Calculations on ordered In0.25Ga0.75N in Pm-3m, cubic with GGA-PBE (remark: doubtful: it includes the strain energy of another functional's geometry) yield a ΔHf of 0.0 eV atom⁻¹.
With GGA-PBE, we obtain for ordered Hf0.5Zr0.5O2 in I4_1/a, tetragonal a crystal density of 8.112 g/cm³, a mean nearest-neighbor separation of 2.067 Å, a lattice parameter a of 5.104 Å, a unit-cell parameter c of 10.49 Å and a shortest interatomic distance involving Zr of 2.061 Å.
Calculations on Sm2YCdZn4 in R-3m (-3% uniaxial strain along [0001], other dimensions held) with LDA yield a mean nearest-neighbor separation of 2.866 Å, a d_min(Y–first shell) of 2.923 Å and a d_max from Y to its first coordination shell of 2.988 Å.
With PBEsol0, we obtain for GaAlNP in P3m1 (at 1.5 GPa) (remark: doubtful: the run may have ended in a false, metastable or unconverged electronic or spin state) a computed energy band gap of 0.8 eV.
With LDA, we obtain for Sc2ZnSiO6 in P2_1/c, monoclinic (applied [100]–[010] shear of +0.75%) a computed lowest direct band-gap energy E_dir of 4.316 eV.
Calculations on LiAgIn2S4 in I-4 with r2SCAN+D3(BJ) yield an effective mass of electrons of 0.23 m_0.
Calculations on ordered Ge0.5Si0.5O2 in P6_3mc, hexagonal with HSE06@PBE yield a computed energy band gap of 6.3 eV.
With GGA-PBEsol, we obtain for Ba2SnTiO6 in P4/mmm (at 4 GPa) (remark: doubtful) a mh* (harmonic average over directions) of 1.138 m_0.
With GGA-PBE, we obtain for MgZr11Si8 in P4/m, tetragonal an electronic DOS in a window of about ±0.4 eV centered on the Fermi energy of 0.626 states/eV per atom.
With GGA-PBE, we obtain for Pb2HgS3 in P-3m1, trigonal (remark: doubtful) a computed energy band gap of 0.2 eV.
With r²SCAN, we obtain for ordered W0.125Mo0.875N in Cm, monoclinic (+3% biaxial strain parallel to (010), zero out-of-plane strain) a computed energy band gap of 0.0 eV.
With PET-MAD-S 1.6 (machine-learned potential), we obtain for Sr2ZnN2 in I4/mmm, tetragonal ((001) plane strained biaxially by +1%) a strain energy of 1.629 meV per atom and an average in-plane stress (tensile positive) of 1.349 GPa.
With GGA-PBE, we obtain for Mn8Ni6P7 in P-6, hexagonal a total magnetic moment per atom of 0.9 μB per atom.
Calculations on WO3 in Pm-3m with LDA (remark: doubtful: it includes the strain energy of another functional's geometry) yield a relative energy E_rel (reference: Im-3 structure) of 0.60 meV per atom.
Calculations on a sheet of GeS (-1.5% uniaxial strain along a shortest lattice vector) with PBE+D3 yield a VBM depth below vacuum of 5.1 eV.
Calculations on Ti2NiAl5 in P2, monoclinic with GGA-PBEsol yield a ΔHf of -0.2 eV atom⁻¹.